Calculated properties

| Crystal | Functional | Density of states within about 0.2 eV of the Fermi level [states/eV per atom] | Mean Fermi velocity [10⁵ m/s] |
|---|---|---|---|
| L12 Zn3Ti | DFT (PBE) | 0.805 | 3.561 |